Ag3Ni2In (space group #187), ε_biax = +2% in the (0001) plane / DFT (r2SCAN) / lattice constant a 2.958 Å / lattice constant c 12.77 Å / density 9.541 g/cm³ / mean distance to the nearest neighbour 2.684 Å / shortest distance from In to its first shell of neighbours 2.625 Å / longest distance from In to its first shell of neighbours 2.958 Å
molybdic oxide (space group #63), -2.4% [001] uniaxial strain / rev-vdW-DF2 / lattice constant a 3.777 Å / lattice constant b 14.78 Å / lattice constant c 3.658 Å / density 4.682 g/cm³ / mean distance to the nearest neighbour 1.797 Å / shortest distance from Mo to its first shell of neighbours 1.679 Å [experiment: unstrained MoO3 (molybdite, orthorhombic, Pnma): density = 4.692 g/cm³ (294 K)]
GeSc2Se2Te2 (space group #44), -1% [010] uniaxial strain / DFT (PBEsol) / lattice constant a 5.601 Å / lattice constant b 5.633 Å / lattice constant c 11.14 Å / density 5.442 g/cm³ / mean distance to the nearest neighbour 2.690 Å / shortest distance from Sc to its first shell of neighbours 2.609 Å
FeCoB (space group Cm) / DFT (PBEsol) / lattice constant a 7.067 Å / lattice constant b 4.144 Å / lattice constant c 6.990 Å / density 8.149 g/cm³ / mean distance to the nearest neighbour 2.095 Å / β of the conventional cell 90.09 °
CoAgAl2 (space group P4/mmm), -1% uniaxial strain along [001] / DFT (PBEsol) / lattice constant a 2.861 Å / lattice constant c 6.631 Å / density 6.753 g/cm³ / mean distance to the nearest neighbour 2.538 Å / shortest distance from Ag to its first shell of neighbours 2.797 Å / longest distance from Ag to its first shell of neighbours 2.861 Å
Pd2InAl3 (space group #42), ε_biax = -1% in the (100) plane / DFT (PBEsol) / lattice constant a 5.457 Å / lattice constant b 8.799 Å / lattice constant c 8.391 Å / density 6.736 g/cm³ / mean distance to the nearest neighbour 2.620 Å / shortest distance from Pd to its first shell of neighbours 2.586 Å
TiVO4 (space group #31), ε_biax = +0.5% in the (001) plane / DFT (PBEsol) / lattice constant a 2.889 Å / lattice constant b 9.216 Å / lattice constant c 4.540 Å / density 4.474 g/cm³ / mean distance to the nearest neighbour 1.902 Å / shortest distance from Ti to its first shell of neighbours 1.919 Å
Fe8Ni4P5 (space group I4/m) / DFT (PBE) / lattice constant a 8.511 Å / lattice constant c 5.156 Å
Nd3Ni6Ga2 (space group #229) / DFT (PBE) / lattice constant a 9.043 Å
HfNbV2O8 (space group P2), spins ferromagnetic / DFT (PBE) / lattice constant a 5.510 Å / lattice constant b 5.503 Å / lattice constant c 5.652 Å / density 5.548 g/cm³ / mean distance to the nearest neighbour 1.968 Å / β of the conventional cell 118.9 °
ZnS (space group P3m1) / DFT (r2SCAN) / lattice constant a 3.809 Å / lattice constant c 24.90 Å / density 4.138 g/cm³ / mean distance to the nearest neighbour 2.333 Å [experiment: ZnS (α, wurtzite, P63mc): density = 4.08 g/cm³]
CoAg2Al2 (space group #166), AFM stacking of FM (0001) layers / DFT (PBE) / lattice constant a 2.864 Å / lattice constant c 32.20 Å / density 7.161 g/cm³ / mean distance to the nearest neighbour 2.608 Å
BaSnHf2O6 (space group Amm2), +1.5% uniaxial strain along [100] / DFT (PBE) / lattice constant a 8.488 Å / lattice constant b 5.894 Å / lattice constant c 5.984 Å / density 7.864 g/cm³ / mean distance to the nearest neighbour 2.163 Å / shortest distance from Ba to its first shell of neighbours 2.879 Å
Sn3Si4C5Ge2 (space group #8), at 4.5 GPa / DFT (r2SCAN) / lattice constant a 13.05 Å / lattice constant b 3.149 Å / lattice constant c 9.951 Å / density 5.476 g/cm³ / mean distance to the nearest neighbour 2.020 Å / shortest distance from Si to its first shell of neighbours 1.815 Å
Ru5Pt3Ag2 (space group #65) / DFT (PBE) / lattice constant a 3.875 Å / lattice constant b 19.43 Å / lattice constant c 3.998 Å / density 14.41 g/cm³ / mean distance to the nearest neighbour 2.710 Å
Sc2Fe3CrSi4 (space group #28) / DFT (PBE) / lattice constant a 4.970 Å / lattice constant b 7.141 Å / lattice constant c 7.494 Å